Compound & Space group & Case & Theory & Result \\
\hline
CaCo4Sn2Sb10 & P1 & - & r2SCAN+rVV10 & B_0 94 GPa \\
ZnGa2GeN4 & I-42m & temperature: 300 & Boltzmann equation in r2SCAN & isotropic average of the lattice thermal conductivity at room temperature at the r2SCAN level 85.9 W/mK; worst-direction phonon thermal conductivity k_ph at room temperature (Boltzmann transport, r2SCAN) 84.55 W/mK; ratio of κ_L in the most conductive direction to that in the least conductive at room temperature (Boltzmann transport, r²SCAN) 1.05; average relative linewidth ⟨Γ/ω⟩ at room temperature from the r2SCAN phonon Boltzmann equation 0.39 %; off-diagonal share of the lattice thermal conductivity at room temperature from r2SCAN Boltzmann transport 0.22 % \\
TaNb2Mo3 & P-3m1 & (12-32) surface & DFT (r2SCAN) & vacuum work function 3.91 eV \\
SOF2 & P21 & (20-1) surface & r2SCAN+rVV10 & surface energy 0.11 J/m^2 \\
CdZn3Mn4S8 & Cmm2 & - & Meep, on r2SCAN with the gap of HSE06 & wire-grid PER at 193 nm 39.0 dB; wire-grid transmission for the passed polarisation at 193 nm 26 % \\
ZnGa3Al3 & R3 & - & DFT (PBEsol) & net magnetic moment μ 0.00 μB per atom \\
Mo4ReSi3 & I4/mcm, no. 140 & (321)-oriented surface & DFT (r2SCAN) & surface energy 2.47 J/m^2 \\
Ni3Sc12N12H2 & P21/m, no. 11 & - & DFT (r2SCAN) & B_0 207 GPa \\
CuCl2 & Pnma, no. 62 & - & r2SCAN+rVV10 & B_0 25 GPa \\
Cu3Mg2SbO6 & R-3c, no. 167 & - & Boltzmann equation in r2SCAN & off-diagonal share of the lattice thermal conductivity at room temperature from r2SCAN Boltzmann transport 2.78 %; ratio of κ_L in the most conductive direction to that in the least conductive at room temperature (Boltzmann transport, r²SCAN) 1.23; worst-direction phonon thermal conductivity k_ph at room temperature (Boltzmann transport, r2SCAN) 14.37 W/mK; average relative linewidth ⟨Γ/ω⟩ at room temperature from the r2SCAN phonon Boltzmann equation 1.14 %; isotropic average of the lattice thermal conductivity at room temperature at the r2SCAN level 15.5 W/mK \\
YW4C4 & I4/m, no. 87 & - & DFT (r2SCAN) & shear modulus of elasticity 96 GPa; E-modulus 254 GPa \\
Li3Sc3Mo4S14 & P1, no. 1 & - & hybrid DFT (HSE06) & calculated min. direct gap 1.30 eV; calculated fundamental gap including spin–orbit effects 0.48 eV \\
IrVO4 & Imma & temperature: 300, grain: 50 & Boltzmann equation in PET-MAD, on a structure that the potential relaxed and DFT didn't & mean LTC at room temperature (phonon Boltzmann equation, machine-learned force field) 7.51 W/mK; average isotopically pure lattice thermal conductivity at room temperature (BTE, machine-learning potential) 7.53 W/mK; mean relative phonon linewidth at room temperature (BTE, machine-learning potential) 1.34 %; proportion of lattice thermal conductivity due to interband phonon tunnelling at room temperature (Boltzmann transport, machine-learned interatomic potential) 3.88 %; relative contribution of four-phonon processes to the scattering of heat-carrying modes at room temperature, from the Boltzmann transport equation with a machine-learned potential 5.7 %; phonon mean-free-path at a normalised accumulated thermal conductivity of 0.5 at room temperature (Peierls–Boltzmann equation, ML interatomic potential) 71.3 nm \\
CsKSb & Pnma, no. 62 & - & r2SCAN+rVV10 & Debye average elastic wave velocity (v_m) 1.56 km s⁻¹; max. P-wave velocity V_P over all directions 3.05 km s⁻¹; slowest speed of sound in any crystal direction 1.02 km s⁻¹; polycrystalline specific acoustic impedance ρv_L 10.0 MRayl; κ_min (Cahill, 300 K) 0.25 W/mK \\
In2Se2S & P61 & - & r2SCAN+rVV10 & calculated VBM–CBM gap 1.62 eV \\
NF3 & P63mc, no. 186 & - & DFT (r2SCAN) & average volume per atom 15.1 Å^3/atom \\
half-Heusler MgPtSn & - & - & DFT (r2SCAN) & net magnetic moment μ 0.00 μB per atom \\
Ga4Sb3P & I-42m & - & DFT (r2SCAN) & B_0 60 GPa \\
Li2PdPt & P-6m2, no. 187 & - & DFT (r2SCAN) & B_0 106 GPa \\
HgGeSe3 & P2221, no. 17 & - & r2SCAN+rVV10 & enthalpy of formation -0.27 eV per atom \\
SrSn2P2 & R-3m, no. 166 & - & DFT (r2SCAN) & crystallographic density D_x 4.90 g/cm3; decomposition energy (negative if stable) -11 meV per atom; cohesive energy 3.61 eV per atom \\
CaMgMn2O4 & Pc & - & DFT (r2SCAN) & average volume per atom 13.6 Å^3/atom \\
Pa2CdC & P63/mmc, no. 194 & - & DFT (PBEsol) & crystallographic density D_x 12.20 g/cm3; decomposition energy (negative if stable) 45 meV per atom; electronic density of states at the Fermi level N(E_F) 1.25 per eV per atom \\
TiSnF6 & P1, no. 1 & - & r2SCAN, of the electrons alone, at long wavelengths & birefringence 0.100; optical refractive index 1.714 \\